Calculations on a freestanding (011)-oriented ZrO2 thin film 8 cation layers thick, cut from the ferroelectric orthorhombic Pca2_1 phase (polar axis c, with 1 × (O added as a peroxide) on each face per 38 Å² cell, faces named by its polarization as cut) with HSE06 on r2SCAN+rVV10 geometries (remark: not checked against measurements) yield a parent bulk phase energy with the monoclinic (P21/c) bulk set to zero of 62.7 meV per cation.
With HSE06 on r2SCAN+rVV10 geometries, we obtain for a freestanding (001)-oriented HfO2 thin film 6 cation layers thick, cut from the ferroelectric orthorhombic Pca2_1 phase (polar axis c, with 1 NH3 taken up on each face per 26 Å² cell, faces named by its polarization as cut) (remark: not checked against measurements) a parent bulk phase energy with the monoclinic (P21/c) bulk set to zero of 72.4 meV per cation.